Simulation summary

compound	space group	functional	energy of mixing from MgH2MoO5 and MgH2WO5 in the P-1 structure [meV/atom]
Mg2H4MoWO10	P1	PBE	0.067